Calculated properties

At the DFT (r2SCAN) level, Al3MoO6 (space group R-3) shows an average volume per atom of 9.1 Å³ per atom.
According to r²SCAN+U+rVV10, LaCu₂MnFeTc₃O₁₂ (space group P1, no. 1) has an average volume per atom of 10.8 Å³ per atom.
At the r²SCAN+rVV10 level, Hf₂TiN₄ (hafnium titanium nitride) (space group Pnma, no. 62) shows an average volume per atom of 12.2 Å³ per atom.
According to DFT (r2SCAN), Ti₂TcO₆ (titanium technetium oxide) (space group Pnnm, no. 58) has an average volume per atom of 10.6 Å³ per atom.
According to DFT (r2SCAN), Nd₂MnTiO₆ (neodymium manganese titanium oxide) (space group P2₁/c, no. 14) has an average volume per atom of 12.4 Å³ per atom.
At the r²SCAN+rVV10 level, LaPdCu₂ intermetallic (space group Pnma, no. 62) shows an average volume per atom of 18.3 Å³ per atom.
According to DFT (r2SCAN), ScGe₃N₅ (space group P6₃/mmc, no. 194) has an average volume per atom of 10.3 Å³ per atom.
At the r²SCAN+rVV10 level, CrTa₈Nb₇S₈ (chromium tantalum niobium sulfide) (space group P4mm, no. 99) shows an average volume per atom of 17.0 Å³ per atom.